When As4 Be1 Mg1 Si2 (I-4, no. 82) (600 K) is calculated with r²SCAN, the lattice thermal conductivity within one 100 nm grain (a) is 7.0 W/(m K), the lattice thermal conductivity within one 100 nm grain (b) is 7.0 W/(m K) and the lattice thermal conductivity within one 100 nm grain (c) is 6.3 W/(m K).